Computed values

transition-state theory on HSE06-D3(BJ)//r2SCAN+rVV10 predicts that the reaction Ru(dmpd)* + H2 → RuH(dmpd)* + H* (with that H on an atom that held the fragment) on β-Si3N4(0001) with 6.0 OH and 6.0 NH per nm², carrying the product of O-H* + Ru(dmpd)2 → O-Ru(dmpd)* + Hdmpd (1.50 nm² cell, gas at 10 Pa) (remark: not checked against measurements; the precursor's own reaction is doubtful; the product can fall back, so it assumes a further step that takes 1 s; the slab has a lower form) has a log10 of the net rate per site in s⁻¹, ignoring competing reactions (150 °C) of -12.3, a log10 of the net rate per site in s⁻¹, ignoring competing reactions (250 °C) of -12.0, a log10 of the net rate per site in s⁻¹, ignoring competing reactions (350 °C) of -11.9 and a log10 of the net rate per site in s⁻¹, ignoring competing reactions (450 °C) of -11.7.